Computed values

Crystal & Space group & Functional & Remark & Onset of strong absorption (10 per μm) [eV] & Reflectance at 589 nm [%] & Refractive index at 589 nm & Extinction coefficient at 589 nm & Refractive index at 193 nm & Extinction coefficient at 193 nm \\
\hline
rhombohedral BiIr4Sb3Se4 & R3, #146 & TASK & - & 2.011 & 45.73 & 5.080 & 0.688 & 1.894 & 2.362 \\
Cu2GeSe3 & Cmc21 & DFT-PBEsol & - & 0.867 & 36.83 & 3.231 & 1.599 & 2.216 & 1.888 \\
cubic RhPS & P2_13, #198 & WC & - & 1.849 & 53.67 & 5.929 & 1.782 & 1.742 & 2.076 \\
Ge4SeTe2S & Cm & GW (G0W0 from HSE06) & doubtful & 0.812 & 69.86 & 4.219 & 5.362 & 1.187 & 2.284 \\
orthorhombic Y2ZnGeN4 & Fmm2, #42 & DFT-HSE06 & - & 3.681 & 18.64 & 2.519 & 0.000 & 2.238 & 1.754 \\
tetragonal ordered Zn0.2Cd0.8S & I-4, #82 & PBEsol+D3 & - & 2.695 & 21.64 & 2.699 & 0.307 & 1.951 & 1.733 \\
In4HfSn2O12 & P1 & r²SCAN+rVV10 & - & 3.953 & 13.03 & 2.130 & 0.000 & 2.228 & 0.682 \\
orthorhombic Pb4Ca2Se3S3 & Pmmm, #47 & DFT-HSE06 & - & 2.559 & 31.92 & 3.594 & 0.102 & 1.629 & 1.864 \\